DFT-LDA gives Y3Sc3AlN7 (space group R3m) a cell volume per atom of 12 Å^3/atom.

LAK gives TiAl3 (space group Pmm2) a density of states within about 0.2 eV of the Fermi energy of 0.598 states/eV per atom and a mean carrier speed at the Fermi energy of 4.939 10⁵ m/s.

SevenNet-0 (machine-learned potential) predicts that lithium iridate (space group C2/m) (+3% axial strain in the [001] direction) has a cell volume per atom of 13 Å^3/atom.

RPBE predicts that an isolated sheet of diarsenic triselenide has an EA of 4.4 eV.

r2SCAN meta-GGA predicts that Mo3TaS4Se4 (space group P3m1) has a density of states within about 0.4 eV of the Fermi energy of 0.188 states/eV per atom.

DFT (PBEsol) predicts that CsC8 (space group P6/mmm) has a cell volume per atom of 14 Å^3/atom.

PBE+D3(BJ) gives ScBiSTe2 (space group R3m) (remark: doubtful: the gap is so narrow that the bands may be inverted) an electron effective mass of 0.65 mₑ.

PBE+D3(BJ) gives tantalum(IV) selenide (space group P63/mmc) a density of states within about 0.2 eV of the Fermi energy of 0.814 states/eV per atom.

PBE+D3(BJ) predicts that ReMo3S6Se2 (space group P-6m2) (+1.5% axial strain in the [1-100] direction) has a density of states within about 0.4 eV of the Fermi energy of 0.238 states/eV per atom, a spin polarization near EF of 18.38 %, a largest atomic spin magnetic moment of 0.321 μB, a strain energy per atom of 1.721 meV atom⁻¹ and an axial stress under uniaxial loading (tensile positive) of 2.071 GPa.

SevenNet-0 (machine-learned potential) predicts that stannite ZnAg2SiS4 has a minimum optical phonon frequency ω_min at the Γ point (imaginary modes negative) of 44.34 1/cm.

revTPSS gives Al3Ag2Ni (space group P4/mmm) (under biaxial strain of +1.5% in the (001) plane, other dimensions fixed) a density of states within about 0.2 eV of the Fermi energy of 0.296 states/eV per atom.

optB88-vdW gives Al2LiNaSe4 (space group C2221) an electron effective mass of 0.26 mₑ.